DFT results

formula, symmetry, system, theory, remark, result
hexagonal GaB2, "P6/mmm, hexagonal", -, DFT-PBEsol, -, DOS within ~0.4 eV of E_F 0.167 states/eV per atom
trigonal La3N2S, "P-3m1, trigonal", "neutral interstitial C (C_i), 24-atom cell", r²SCAN+SOC, -, DOS within ~0.4 eV of E_F 0.223 states/eV per atom
Mg4Co, I4/m, "neutral Co vacancy, 60-atom cell", r²SCAN+rVV10, -, DOS within ~0.4 eV of E_F 0.439 states/eV per atom; spin polarization ratio near the Fermi energy -30.36 %; net spin magnetisation per cell 11.61 Bohr magnetons; largest on-site spin moment 1.467 Bohr magnetons
tetragonal manganese aluminum, "P4/mmm, tetragonal", "Bi dopant on a Mn site (BiMn), 12.5% Bi", DFT-PBEsol, -, DOS within ~0.4 eV of E_F 0.631 states/eV per atom; spin polarization ratio near the Fermi energy -25.29 %; net spin magnetisation per cell 15.86 Bohr magnetons; largest on-site spin moment 2.457 Bohr magnetons
tetragonal NiRhCa2Ge2, "P-4m2, tetragonal", "Ag dopant on a Rh site (AgRh), 1 in 4", HSE03, -, DOS within ~0.4 eV of E_F 0.578 states/eV per atom
Co9B2Ge4, I-42m, "neutral Co interstitial, 30-atom cell", DFT-HSE06, -, DOS within ~0.4 eV of E_F 0.183 states/eV per atom; spin polarization ratio near the Fermi energy 13.98 %; net spin magnetisation per cell 19.01 Bohr magnetons; largest on-site spin moment 1.495 Bohr magnetons
SrCaN4, C2, "Lu substituting for Sr, 1 in 4", DFT-PBEsol, -, DOS within ~0.4 eV of E_F 0.420 states/eV per atom
Zr2NbSe6, -, "Te substituting for Se (next to 1 Nb and 2 Zr) in a sheet, 1 in 18", GFN1-xTB (tight binding), "doubtful: the cells may differ in a second way, such as a distortion that only some of them made, so their differences needn't come from the stated change", DOS within ~0.4 eV of E_F 0.703 states/eV per atom
Hf2Fe2Zn, P4/mbm, "neutral Hf vacancy, 30-atom cell", DFT-r2SCAN, -, DOS within ~0.4 eV of E_F 0.760 states/eV per atom; spin polarization ratio near the Fermi energy -10.78 %; largest on-site spin moment 3.155 Bohr magnetons
trigonal Al3GaN2As2, "P3m1, trigonal", -, vdW-DF-cx, -, DOS within ~0.4 eV of E_F 0.110 states/eV per atom
moncheite (platinum ditelluride), -, "Ge dopant on a Te site (GeTe), 1 in 18", DFT-r2SCAN, -, DOS within ~0.4 eV of E_F 0.325 states/eV per atom
triclinic Ge2SnTe4, "P-1, triclinic", "Bi dopant on a Ge site (BiGe), 1 in 10", DFT-r2SCAN, -, DOS within ~0.4 eV of E_F 0.374 states/eV per atom
AuSn2Sb, R-3m, "neutral Au-on-Sn antisite, 28-atom cell", EV93, -, DOS within ~0.4 eV of E_F 0.472 states/eV per atom
trigonal Al3MnSc3Si2, "P31m, trigonal", "Ge dopant on a Si site (GeSi), 1 in 6", optB88-vdW, not the ground state, DOS within ~0.4 eV of E_F 0.520 states/eV per atom; spin polarization ratio near the Fermi energy -44.08 %; net spin magnetisation per cell 4.085 Bohr magnetons; largest on-site spin moment 1.634 Bohr magnetons
monoclinic Al2ZnBa2, "C2/m, monoclinic", -, optB88-vdW, -, DOS within ~0.4 eV of E_F 0.730 states/eV per atom
trigonal ordered Hf0.25Ti0.75Zn2, "P3m1, trigonal", -, DFT-PBEsol, -, DOS within ~0.4 eV of E_F 0.707 states/eV per atom; spin polarization ratio near the Fermi energy -10.85 %; largest on-site spin moment 1.066 Bohr magnetons
orthorhombic In5NAs4, "Imm2, orthorhombic", "Fe dopant on an In site (FeIn) (next to 2 N), 1 in 15", BEEF-vdW, -, DOS within ~0.4 eV of E_F 0.198 states/eV per atom; spin polarization ratio near the Fermi energy -6.52 %; net spin magnetisation per cell 4.486 Bohr magnetons; largest on-site spin moment 3.429 Bohr magnetons
monoclinic Co4Zr3Ge4, "C2/m, monoclinic", "Zn dopant on a Co site (ZnCo), 1 in 12", DFT-PBEsol, doubtful: it relaxed to a cell whose proportions differ from the given one's by over 8%, DOS within ~0.4 eV of E_F 0.666 states/eV per atom
MAX-phase GaV2C, -, "Au dopant on a Ga site (Au_Ga), 1 in 8", DFT-PBEsol, -, DOS within ~0.4 eV of E_F 0.570 states/eV per atom
W3CoB3, Cmcm, "neutral B vacancy (9-fold site), 42-atom cell", DFT-r2SCAN, -, DOS within ~0.4 eV of E_F 0.434 states/eV per atom
CaY3, P-6m2, "Zr substituting for Y (next to 12 Y), 1 in 27", DFT-r2SCAN, -, DOS within ~0.4 eV of E_F 1.554 states/eV per atom
NiAu5Cu6, Cmmm, "neutral Au vacancy (site 1 of 3), 36-atom cell", N12, -, DOS within ~0.4 eV of E_F 0.342 states/eV per atom
tetragonal Rh2RuTa, "P4/mmm, tetragonal", "Pt dopant on a Ru site (PtRu), 1 in 8", HSEsol, -, DOS within ~0.4 eV of E_F 0.446 states/eV per atom
monoclinic Ru7Nb2Ta2Ti3, "Pm, monoclinic", "neutral Ru-site vacancy (VRu) (site 3 of 7), 28-atom cell", DFT-r2SCAN, -, DOS within ~0.4 eV of E_F 0.593 states/eV per atom
Ta2RhC, R-3m, -, DFT-PBEsol, -, DOS within ~0.4 eV of E_F 0.544 states/eV per atom
tetragonal Sc8AsP3Sb4, "I4/mmm, tetragonal", -, r²SCAN+SOC, -, DOS within ~0.4 eV of E_F 0.132 states/eV per atom; energy relative to the composition-weighted average of Sc2AsSb and Sc2PSb in their P4/mmm forms -0.395 meV per atom
TaSi2, P3212, "Be substituting for Si, 1 in 18", DFT-PBEsol, -, DOS within ~0.4 eV of E_F 0.279 states/eV per atom
ZrNi6Ge6, P-31m, -, DFT (LDA), -, DOS within ~0.4 eV of E_F 0.625 states/eV per atom
tetragonal In7AgBa2, "P-4m2, tetragonal", "neutral In-site vacancy (VIn) (site 3 of 5), 30-atom cell", SOGGA, -, DOS within ~0.4 eV of E_F 0.412 states/eV per atom
orthorhombic ordered Ta0.75Nb0.25P, "Imm2, orthorhombic", -, rMS-RPBEl, -, DOS within ~0.4 eV of E_F 0.221 states/eV per atom
ZrTiNb2Si8, C222, -, revTPSS, -, DOS within ~0.4 eV of E_F 0.269 states/eV per atom
rhombohedral LaBaTe2, "R3m, rhombohedral", -, DFT-r2SCAN, -, DOS within ~0.4 eV of E_F 0.525 states/eV per atom